[r2SCAN + SOC] CrCoRh4Ga2 (P4/mmm): orbital moments (spins along c, Cr) = 0.003 μB, orbital moments (spins along a, Cr) = 0.006 μB
[r2SCAN + SOC] RuMn2V3 (P4/mmm): orbital moments (spins along c, Mn) = 0.012 μB, orbital moments (spins along c, Ru) = 0.032 μB, orbital moments (spins along a, Mn) = 0.011 μB, orbital moments (spins along a, Ru) = 0.030 μB
[r2SCAN + SOC] MnTi6Se2 (P-62m): orbital moments (spins along c, Mn) = 0.008 μB, orbital moments (spins along a, Mn) = 0.007 μB
[r2SCAN + SOC] RhCr3 (Pm-3n): orbital moments (spins along [1 −1 −1], Cr) = -0.008 μB, orbital moments (spins along [110], Cr) = -0.008 μB
[r2SCAN + SOC] PdRhNiZr (Pmmm): orbital moments (spins along b, Rh) = 0.015 μB
[r2SCAN + SOC] CrRb2BrCl3 (Aea2): orbital moments (spins along c, Cr) = -0.011 μB, orbital moments (spins along a, Cr) = -0.013 μB, orbital moments (spins along a, Br) = 0.003 μB
[r2SCAN + SOC] NiMn3Mo2 (P6_3/mmc): orbital moments (spins along c, Mn) = 0.008 μB, orbital moments (spins along [1 0.63 0], Mo) = -0.002 μB, orbital moments (spins along [1 0.63 0], Mn) = 0.014 μB
[r2SCAN + SOC] FeCo5Ga4 (P4/mmm): orbital moments (spins along c, Fe) = 0.048 μB, orbital moments (spins along a, Fe) = 0.046 μB